Computed values

1. ZrTi3Mo2Fe12 in P-62m, double counting: fixed, bands: pbesol, kelvin: 600: PBEsol+DMFT at 600 K with a fixed double counting, paramagnetic paramagnet's gap by DMFT 0.0 eV, mass enhancement by DMFT 1.91, electronic heat capacity coefficient γ by DMFT, per formula unit 150.3 mJ/(mol K²), paramagnet's largest lasting local moment along one axis by DMFT 0.88 μB, largest instantaneous local moment along one axis by DMFT 2.02 μB
2. PbNiO₃ in R3c, no. 161: r²SCAN+U density 8.81 g/cm³, energy above competing phases -19 meV/atom